Computed values

According to r2SCAN, Mg<sub>2</sub>ZnF<sub>6</sub> (space group P-3m1, No. 164) (at 600 kelvin) has a cubic anharmonic force as a percentage of the harmonic force at classical thermal displacements of 28, a percent of heat-carrying phonon scattering due to four-phonon processes of 12 and a percent of lattice heat conduction due to interband phonon tunneling of 39.
At the r²SCAN+rVV10 level, beta-TcCl<sub>3</sub> (at 600 kelvin) shows a lattice thermal conductivity κ<sub>L</sub> in the a direction of 4.7 W/m-K, a b-axis lattice thermal conductivity of 5.5 W/m-K and a c-axis lattice thermal conductivity of 1.0 W/m-K.
At the r2SCAN level, Fe2P-type Pt2Ge (space group P-62m) shows a relative change in cell parameter a (%) for a relative volume change of 1% of 0.26 and an axial strain ε<sub>c</sub> (%) at a volume strain of 1% of 0.47.
According to r2SCAN, CsHS2O6F2 (space group C2/c) (remark: has imaginary modes) has a min. phonon freq. (imag. as negative) of -299 cm^-1, a maximum phonon wavenumber of 1511 cm^-1 and a maximum ω<sub>LO</sub>(Γ) of 1511 cm^-1.